Computed values

* AlInSe4Sr (space group P4/nbm, No. 125): HSE E_form -1.30 eV/atom
* AuIrMnV (space group Pmmm, No. 47): GGA-PBEsol (remark: doubtful) E_form -0.17 eV/atom
* Nb2TiN3 (space group Immm), +1.5% biaxial strain in the (100) plane: GGA-PBEsol electronic density of states near the Fermi level (within about 0.2 eV) 0.437 states/eV per atom, strain energy per atom 7.809 meV atom⁻¹, mean in-plane stress (negative in compression) 8.203 GPa
* ordered AlGaS2.5Se0.5 (space group C2, No. 5), +1.5% equibiaxial strain in (001): r²SCAN hole effective mass (harmonic mean over directions) 0.680 m₀, strain energy per atom 5.068 meV atom⁻¹, mean in-plane stress (negative in compression) 2.994 GPa
* CrF6GaIn (space group C2, No. 5): HSE bulk modulus K 28 GPa
* Ge2SnTe4 (space group C2/m, No. 12), -2.4% equibiaxial strain in (001): r²SCAN a 15.57 Å, lattice parameter b 4.008 Å, unit-cell edge length c 7.413 Å, theoretical density 6.182 g/cm3, mean nearest-neighbour distance 2.880 Å, minimum first-shell distance around Te 2.807 Å
* InNi2PdSb (space group P3m1, No. 156), under biaxial strain of +3% in the (0001) plane, other dimensions fixed: LAK calculated E_g 0.00 eV
* Pd2PtV3 (space group P4/mmm, No. 123): HSE electronic density of states near the Fermi level (within about 0.2 eV) 0.525 states/eV per atom
* alpha-titanium aluminum carbide 312: HSE electronic density of states near the Fermi level (within about 0.4 eV) 0.224 states/eV per atom
* Co6ZrSi4 (space group P-6m2): PET-OMat-S (machine-learned potential) isotropic shear modulus μ (Hill approximation) 113.7 GPa, aggregate Young's modulus Y (VRH) 287.6 GPa, elastic constant C11 338.0 GPa, elastic constant C12 132.2 GPa, elastic constant C13 137.6 GPa, elastic constant C33 342.1 GPa
* Mo5NbW4 (space group P4/mmm, No. 123): HSE12 (remark: doubtful: the k-mesh, or the interpolation on it, may be too coarse) electronic density of states near the Fermi level (within about 0.2 eV) 0.398 states/eV per atom
* MnPd3Zr4 (space group P4/mmm, No. 123): PET-OMat-S (machine-learned potential) isotropic shear modulus μ (Hill approximation) 25.99 GPa, aggregate Young's modulus Y (VRH) 73.24 GPa, elastic constant C11 154.2 GPa, elastic constant C12 112.8 GPa, elastic constant C13 130.4 GPa, elastic constant C33 166.4 GPa
* BaPb3Rh (space group I4mm, No. 107): HSE bulk modulus K 57 GPa
* MnIn12 (space group Im-3), at 3 GPa: DFT-LDA electronic density of states near the Fermi level (within about 0.4 eV) 0.521 states/eV per atom, spin polarization near the Fermi level -18.89 %, maximum local spin moment 3.223 μB
* S3Se3Sn2Ti (space group R3, No. 146), uniaxially strained by -1% along [11-20]: HSE06+D3 V/N 24.0 Å³ per atom
* Co5Pd (space group P4/mmm, No. 123), +3% equibiaxial strain in (110): DFT-LDA electronic density of states near the Fermi level (within about 0.2 eV) 1.169 states/eV per atom, spin polarization near the Fermi level -70.38 %, maximum local spin moment 1.697 μB
* AuBiGe4Sb4 (space group P2, No. 3), under 3 GPa: DFT-LDA electronic density of states near the Fermi level (within about 0.2 eV) 0.451 states/eV per atom
* AuRu4Ta (space group F-43m, No. 216): HSE electronic density of states near the Fermi level (within about 0.2 eV) 0.959 states/eV per atom
* C10H6Cl2CuI4N2 (space group P-1, No. 2): vdW-DF2 net magnetization 0.04 Bohr magnetons per atom
* Mo2S6W, atomically thin sheet, +1.5% equibiaxial in-plane strain: HISS IP 6.49 eV
* HgS4Sn3 (space group P-43m, No. 215): PET-OMAD-S (machine-learned potential) softest optical mode frequency at q = 0 (negative if unstable) -90.42 cm-1
* CuNi2Ru3 (space group P4mm, No. 99), at the lattice parameters of Co3Ni2Cu: PBEsol+DMFT long-time d-shell moment in the paramagnet (maximum over sites) 0.167 μB, max. d-shell μ_inst 1.546 μB, quasi-particle mass in units of the bare band mass 1.307
* C14H12F12I2N2 (space group P-1, No. 2): HISS calculated E_g^dir 5.734 eV
* CaMn2O8 (space group P-3m1, No. 164): LAK (remark: doubtful: it includes the strain energy of another functional's geometry) E_form -1.56 eV/atom